compound, symmetry, method, splitting of the top two valence bands [eV]
Sn5(PO4)6, R-3, r2SCAN meta-GGA, 0.38